Calculated properties

Cl replacing F (Cl_{F}) (next to 1 Au) in monoclinic CuAuF₅ (C2/c) (substitution level 1/20) was studied in HSE06+D3(BJ) (remark: doubtful: it includes the strain energy of another functional's geometry), where its substitution energy E_sub equals 1.1 eV.
Hg substituting for Zn in Ti3WZn2 (P4/mmm) (1 in 8) was studied in DFT (PBEsol), where its substitution energy E_sub equals 0.1 eV.
Within SOGGA, Cd replacing Ga (Cd_{Ga}) in orthorhombic GeGa₂O₄ (Ama2) (substitution level 1/12) (remark: doubtful: it includes the strain energy of another functional's geometry) is found to have a substitution energy E_sub of 2.7 eV.
P substituting for S (next to 1 Mg and 3 Zn) in MgZn3S2Te2 (Pm) (1 in 8) was studied in hybrid DFT (HSE06), where its substitution energy E_sub equals 2.3 eV.
Within DFT (PBEsol), Ga replacing In (Ga_{In}) in rhombohedral Sc₃Ni₈In (R3m) (substitution level 1/4) is found to have a substitution energy E_sub of -0.2 eV.
La replacing Y (La_{Y}) in tetragonal YAl₆ (P4/nbm) (substitution level 1/4) was studied in MACE-MPA-0 (machine-learned potential), where its substitution energy E_sub equals -0.2 eV.
Within MACE-MPA-0 (machine-learned potential), Se replacing Cu (Se_{Cu}) in wurtzite-stannite Cu₂CdSiS₄ (substitution level 1/8) is found to have a substitution energy E_sub of 1.8 eV.
Ge substituting for In (site 1 of 2) in In2GaAlAs4 (P3m1) (1 in 8) was studied in DFT (r2SCAN), where its substitution energy E_sub equals 1.3 eV.
Sn replacing Al (Sn_{Al}) in rhombohedral InAlTe₃ (R3m) (substitution level 1/7) was studied in r2SCAN+rVV10, where its substitution energy E_sub equals 0.1 eV.
Within SG4, Cd substituting for Al in Sc4InAlN6 (P2/m) (1 in 4) (remark: doubtful: it includes the strain energy of another functional's geometry) is found to have a substitution energy E_sub of 4.2 eV.
Sr substituting for K in KNbO3 (Amm2) (1 in 6) was studied in r2SCAN+SOC, where its substitution energy E_sub equals -2.3 eV.
Within mBEEF, Au replacing Ga (Au_{Ga}) in chalcopyrite CuGaS₂ (substitution level 1/8) (remark: doubtful: it includes the strain energy of another functional's geometry) is found to have a substitution energy E_sub of 2.6 eV.
Mn replacing Fe (Mn_{Fe}) in rhombohedral Sc₂Fe₃Ir (R3̄m) (substitution level 1/12) was studied in DFT (r2SCAN) (remark: doubtful), where its substitution energy E_sub equals 0.1 eV.
Within DFT (PBEsol), Al replacing Sn (Al_{Sn}) in triclinic SnGe₆ (P1̄) (substitution level 1/4) is found to have a substitution energy E_sub of 0.1 eV.
Within r2SCAN+D3(BJ), Ge replacing Si (Ge_{Si}) in orthorhombic BeSiN₂ (Pna2₁) (substitution level 1/8) (remark: doubtful: it includes the strain energy of another functional's geometry) is found to have a substitution energy E_sub of 2.7 eV.
Within DFT (PBEsol), Cu replacing Al (Cu_{Al}) (site 2 of 2) in monoclinic SrAl₄O₇ (C2/c) (substitution level 1/16) is found to have a substitution energy E_sub of 8.0 eV.
Within DFT (r2SCAN), Sr replacing Y (Sr_{Y}) in rhombohedral CaY₂Al₉ (R3̄m) (substitution level 1/8) is found to have a substitution energy E_sub of 1.2 eV.
Within DFT (PBEsol), N substituting for O (site 3 of 3) in KBa3Nb4O12 (P4/mmm) (1 in 24) (remark: doubtful) is found to have a substitution energy E_sub of 2.9 eV.
Within r2SCAN+D3(BJ)-ATM, Cd replacing Hg (Cd_{Hg}) in monoclinic Ag₂HgSnSSe₃ (Cm) (substitution level 1/4) is found to have a substitution energy E_sub of -1.0 eV.
Within DFT (LDA), W substituting for Fe (site 2 of 2) in FeSi2 (Cmce) (1 in 8) (remark: doubtful: it includes the strain energy of another functional's geometry) is found to have a substitution energy E_sub of 2.6 eV.
Within hybrid DFT (HSE06), Ge replacing Sn (Ge_{Sn}) in tetragonal CaSnS₂ (P4/nmm) (substitution level 1/8) is found to have a substitution energy E_sub of 0.6 eV.
Within DFT (r2SCAN), Ti replacing vanadium (Ti_{V}) in monoclinic CoVO₄ (C2/m) (substitution level 1/6) is found to have a substitution energy E_sub of -0.5 eV.
Within hybrid DFT (HSE06), Si replacing Al (Si_{Al}) in orthorhombic BaMg₅Al₂ (Immm) (substitution level 1/16) is found to have a substitution energy E_sub of -0.4 eV.
Within TM, Cd replacing Al (Cd_{Al}) (site 3 of 3) in monoclinic In₂Ga₂Al₃As₇ (Cm) (substitution level 1/9) (remark: doubtful: it includes the strain energy of another functional's geometry) is found to have a substitution energy E_sub of 1.4 eV.
Sc replacing Hf (Sc_{Hf}) in cubic HfVCo₄ (F4̄3m) (substitution level 1/4) was studied in DFT (PBEsol), where its substitution energy E_sub equals 0.3 eV.
Ta substituting for Ga in rock-salt GaN (Fm-3m) (1 in 27) was studied in r2SCAN+D3(BJ)-ATM+SOC, where its substitution energy E_sub equals 0.1 eV.
B replacing Al (B_{Al}) in triclinic ZnAlSiN₃ (P1) (substitution level 1/6) was studied in MACE-MPA-0 (machine-learned potential), where its substitution energy E_sub equals 2.1 eV.
Within DFT (PBEsol), Nb substituting for Zr (14-fold site) in MgZr6N (P-1) (1 in 18) is found to have a substitution energy E_sub of 0.6 eV.
Au replacing In (Au_{In}) in φ-AgIn₂ (I4/mcm) (substitution level 1/16) was studied in DFT (r2SCAN), where its substitution energy E_sub equals 0.1 eV.
Pb replacing Ag (Pb_{Ag}) (site 3 of 4) in monoclinic Au₅Ag₄In₆ (Cm) (substitution level 1/12) was studied in PET-OMat-S (machine-learned potential), where its substitution energy E_sub equals -0.2 eV.
Within DFT (PBEsol), Zr replacing Ca (Zr_{Ca}) in tetragonal CaFePN (P4/nmm) (substitution level 1/8) is found to have a substitution energy E_sub of -0.1 eV.
Sn substituting for Ga (9-fold site) in SrAu6Ga4 (P-6m2) (1 in 12) was studied in r2SCAN+SOC (remark: doubtful: it includes the strain energy of another functional's geometry), where its substitution energy E_sub equals 0.3 eV.